Computed values

Calculations on an additional O atom in a-Ti42Si8N50 (in one cell, at the most stable site, with nearby atoms Si 1.61, Ti 1.87, N 2.56 Å away, without zero-point energy) with DFT-r2SCAN (remark: not checked against measurements; a learned potential made the glass) yield a solution energy at the most stable site (per atom, from triplet O2 gas) of -4.95 eV.
Calculations on an additional C atom in a-TiSi (avg. over cells, w/o ZPE) with RPBE on rescaled r2SCAN geometries (remark: not checked against measurements; a learned potential made the glass) yield a solution energy at the most stable site (per atom, from diamond) of -0.65 eV.
Calculations on an additional N atom in a-MoN (avg. over cells, w/o ZPE) with PBEsol on rescaled r2SCAN geometries (remark: not checked against measurements; a most stable site has a host atom moved to another place, and a lower one may have been missed; a learned potential made the glass) yield a solution energy at the most stable site (per atom, from N2 gas) of -0.90 eV.
With PBEsol on rescaled r2SCAN geometries, we obtain for an additional O atom in a-TiSi (single-cell value, strongest binding site, Ti neighbor distances 1.92/1.97/2.04/2.05 Å, w/o ZPE) (remark: not checked against measurements; a most stable site has a host atom moved to another place, and a lower one may have been missed; a learned potential made the glass) a solution energy at the most stable site (per atom, from triplet O2 gas) of -3.91 eV.
With PBEsol on rescaled r2SCAN geometries, we obtain for an additional O atom in a-W2C (avg. over cells, w/o ZPE) (remark: not checked against measurements; a learned potential made the glass) a solution energy at the most stable site (per atom, from triplet O2 gas) of -2.12 eV.
With PBEsol on rescaled r2SCAN geometries, we obtain for an additional O atom in a-Ru72B28 (avg. over cells, w/o ZPE) (remark: not checked against measurements; a learned potential made the glass) a solution energy at the most stable site (per atom, from triplet O2 gas) of -0.62 eV.
Calculations on an additional O atom in a-Ta75Si25 (in one cell, at the most stable site, with nearby atoms Ta 2.07, Ta 2.11, Ta 2.12, Ta 2.14, Ta 2.15 Å away, without zero-point energy) with RPBE on rescaled r2SCAN geometries (remark: not checked against measurements; a learned potential made the glass) yield a solution energy at the most stable site (per atom, from triplet O2 gas) of -3.27 eV.
Calculations on an extra H atom in amorphous Ta50N32O18 (in one cell, at the most stable site, with nearby atoms Ta 1.93, Ta 2.01, Ta 2.07 Å away, without zero-point energy) with RPBE on rescaled r2SCAN geometries (remark: not checked against measurements; a learned potential made the glass) yield a solution energy at the most stable site (per atom, from H2 gas) of -0.43 eV.
With PBEsol on rescaled r2SCAN geometries, we obtain for an additional N atom in a-WN (avg. over cells, w/o ZPE) (remark: not checked against measurements; a cell of the glass isn't fully settled; a learned potential made the glass) a solution energy at the most stable site (per atom, from N2 gas) of -0.74 eV.
Calculations on an additional H atom in a-MoN (in one cell, at the most stable site, with nearby atoms N 1.03, Mo 2.48, N 2.61 Å away, without zero-point energy) with DFT-r2SCAN (remark: not checked against measurements; a learned potential made the glass) yield a solution energy at the most stable site (per atom, from H2 gas) of -0.34 eV.
With RPBE on rescaled r2SCAN geometries, we obtain for an additional C atom in a-Ta36Si14N50 (avg. over cells, w/o ZPE) (remark: not checked against measurements; the glass itself settled at a site, which makes this unsure; a learned potential made the glass) a solution energy at the most stable site (per atom, from diamond) of 0.20 eV.
Calculations on an additional H atom in a-Ti60Ni40 (single-cell value, strongest binding site, Ti neighbor distances 1.89/1.90/1.90/1.94 Å, w/o ZPE) with DFT-r2SCAN (remark: this method missed its lab check on diffusion barriers; a learned potential made the glass) yield a solution energy at the most stable site (per atom, from H2 gas) of -0.83 eV.
Calculations on an additional O atom in a-Ir45Ta55 (in one cell, at the most stable site, with nearby atoms Ta 2.10, Ta 2.12, Ta 2.12, Ta 2.29, Ta 2.34 Å away, without zero-point energy) with PBEsol on rescaled r2SCAN geometries (remark: not checked against measurements; a learned potential made the glass) yield a solution energy at the most stable site (per atom, from triplet O2 gas) of -3.96 eV.
Calculations on an additional O atom in a-Ti37Al27C36 (one cell, deepest site, neighbors: Al (1.75 Å), Al (1.77 Å), Al (1.83 Å), ZPE excluded) with DFT-r2SCAN (remark: not checked against measurements; a learned potential made the glass) yield a solution energy at the most stable site (per atom, from triplet O2 gas) of -5.17 eV.
With RPBE on rescaled r2SCAN geometries, we obtain for an extra N atom in amorphous Ru50Ta50 (in one cell, at the most stable site, with nearby atoms Ta 2.03, Ta 2.07, Ta 2.15, Ta 2.22, Ta 2.22 Å away, without zero-point energy) (remark: not checked against measurements; a learned potential made the glass) a solution energy at the most stable site (per atom, from N2 gas) of -1.42 eV.
With RPBE on rescaled r2SCAN geometries, we obtain for an additional H atom in a-Ru50Ta50 (avg. over cells, w/o ZPE) (remark: the same calculation in r2SCAN missed its lab check on diffusion barriers; a learned potential made the glass) a solution energy at the most stable site (per atom, from H2 gas) of -0.16 eV.
With DFT-r2SCAN, we obtain for an additional C atom in a-Ru50Ta50 (avg. over cells, w/o ZPE) (remark: not checked against measurements; a learned potential made the glass) a solution energy at the most stable site (per atom, from diamond) of -0.94 eV.
With RPBE on rescaled r2SCAN geometries, we obtain for an extra Cl atom in amorphous TaN (mean over cells, without zero-point energy) (remark: not checked against measurements; a most stable site has a host atom moved to another place, and a lower one may have been missed; the glass itself settled at a site, which makes this unsure; a learned potential made the glass) a solution energy at the most stable site (per atom, from Cl2 gas) of -0.18 eV.
With RPBE on rescaled r2SCAN geometries, we obtain for an additional Cl atom in a-Ta2N (single-cell value, strongest binding site, Ta neighbor distances 2.44/2.46/2.50/2.72 Å, w/o ZPE) (remark: not checked against measurements; a cell of the glass isn't fully settled; a learned potential made the glass) a solution energy at the most stable site (per atom, from Cl2 gas) of -0.32 eV.
With DFT-r2SCAN, we obtain for an additional O atom in a-Ru70Ta30 (avg. over cells, w/o ZPE) (remark: not checked against measurements; a most stable site has a host atom moved to another place, and a lower one may have been missed; a learned potential made the glass) a solution energy at the most stable site (per atom, from triplet O2 gas) of -2.75 eV.
Calculations on an additional F atom in a-Ti42Si8N50 (avg. over cells, w/o ZPE) with RPBE on rescaled r2SCAN geometries (remark: not checked against measurements; a most stable site has a host atom moved to another place, and a lower one may have been missed; a learned potential made the glass) yield a solution energy at the most stable site (per atom, from F2 gas) of -3.99 eV.
Calculations on an additional N atom in a-Ti37Al27C36 (in one cell, at the most stable site, with nearby atoms Al 1.93, Ti 2.08, Ti 2.10, Ti 2.17, Ti 2.24, Ti 2.25 Å away, without zero-point energy) with RPBE on rescaled r2SCAN geometries (remark: not checked against measurements; a learned potential made the glass) yield a solution energy at the most stable site (per atom, from N2 gas) of -1.80 eV.
Calculations on an additional F atom in a-TaN (in one cell, at the most stable site, with nearby atoms Ta 2.16, Ta 2.25, Ta 2.39, N 2.44, N 2.47 Å away, without zero-point energy) with DFT-r2SCAN (remark: not checked against measurements; a learned potential made the glass) yield a solution energy at the most stable site (per atom, from F2 gas) of -3.75 eV.
Calculations on an extra H atom in amorphous Cu50Zr50 (mean over cells, without zero-point energy) with DFT-r2SCAN (remark: this method missed its lab check on diffusion barriers; a learned potential made the glass) yield a solution energy at the most stable site (per atom, from H2 gas) of -0.95 eV.